crystal & space group & system & method & remark & result \\
\hline
MnSiSb2 (11-20) & P3m1, no. 156 & thickness t = 8.1 Å & PET-OMat-S (machine-learned potential) & - & E_surf 0.2 J m⁻² \\
ScAlSe3 & P3m1, no. 156 & atomically thin sheet, layer count 1 & rev-vdW-DF2 & doubtful & E_vac − E_VBM 4.6 eV \\
Ti2VW3N6 & Imm2, no. 44 & - & PBE & - & formation energy from the elements -1.0 eV/atom \\
KCaCO3F & - & film, in (11-20) orientation,, thickness ≈ 8 Å, S substituted for the outermost O & PBE+D4 & - & E_vac − E_CBM 2.1 eV \\